{"formula": "PbMn2SeTe2", "sg": "P3m1", "xc": "PBEsol", "remark": "not the ground state", "computed band gap [eV]": 0.00}
{"formula": "Sr2CaIrSe6", "sg": "P21/c", "xc": "PBEsol", "computed band gap [eV]": 0.00}
{"formula": "Au5In4Bi", "sg": "P3m1", "xc": "HSE06", "computed band gap [eV]": 0.00}
{"formula": "C34H22S4", "sg": "C2/m", "case": "at 1.5 GPa", "xc": "HSE06+D3(BJ)", "computed band gap [eV]": 1.08}
{"formula": "Ag5Pd3", "sg": "P2/m", "xc": "r2SCAN", "computed band gap [eV]": 0.00}
{"formula": "WV2S2Se4", "sg": "P3m1", "case": "+3% [11-20]/[1-100] shear strain", "xc": "r²SCAN+D3(BJ)", "remark": "doubtful: the gap is so narrow that the bands may be crossed or inverted", "computed band gap [eV]": 0.06}
{"formula": "ZnHg4Se2Te3", "sg": "I-4m2", "case": "(001)-plane biaxial strain: +0.5%", "xc": "HSE06", "computed band gap [eV]": 0.18}
{"formula": "Pd2Ni", "sg": "I4/mmm", "case": "spins alternating (101) planes", "xc": "HSE03", "computed band gap [eV]": 0.00}
{"formula": "YbPt5", "sg": "Cm", "case": "+1% biaxial strain in the (001) plane", "xc": "r2SCAN", "remark": "4f levels left out", "computed band gap [eV]": 0.00}
{"formula": "MnAgIn2Te4", "sg": "I-42m", "case": "(001)-plane biaxial strain: -3%", "xc": "HSEsol", "computed band gap [eV]": 0.00}
{"formula": "Cu3Ni", "sg": "P4/mmm", "xc": "vdW-DF-cx", "computed band gap [eV]": 0.00, "measured": "Cu0.75Ni0.25 (alloy, Fm-3m): band gap = 0 eV (metallic, no gap)"}
{"formula": "Mn2Co3Si", "sg": "Cmmm", "case": "(001)-plane biaxial strain: -1.5%", "xc": "PBEsol", "computed band gap [eV]": 0.00}